| Compound | Symmetry | Functional | Remark | Conduction-band effective mass [m_0] |
|---|---|---|---|---|
| InAlLi$_2$Se$_4$ | I-4, no. 82 | SOGGA11 | - | 0.48 |
| K2Na2SnO4 | C2/m | LDA | - | 0.34 |
| Li$_2$Na$_2$Cs$_4$Te$_3$Se | Fmm2, no. 42 | r2SCAN | - | 0.27 |
| In$_2$Ni$_4$Ti$_4$SbAs | I-4, no. 82 | PBEsol | doubtful | 0.63 |
| Ga2AlB2P5 | Cm | r²SCAN+D3(BJ) | - | 0.33 |
| Ga$_2$AgKS$_4$ | I-42m, no. 121 | PBEsol | - | 0.19 |
| Ca2Sb2O7 | C2/m | mBEEF | doubtful: the cell isn't fully relaxed | 0.53 |
| Cd2HgS2Se | P1 | HSE06+D3(BJ) | - | 0.18 |